DFT results

According to r2SCAN+rVV10, the reaction Ru(C6H6)(chd·H)* + H2 → RuH(C6H6)* + chd·H2 on methylated amorphous SiO2 (a model of SiOCH), with 2.8 Si-CH3 and 1.4 OH per nm², carrying the product of O-H* + Ru(C6H6)(chd) → O-Ru(C6H6)(chd·H)* (1.45 nm² supercell) (remark: one patch of a glass that a learned potential made; the slab may have a lower form) has a bond distance of the new Ru-H bond in the final state of 1.60 Å.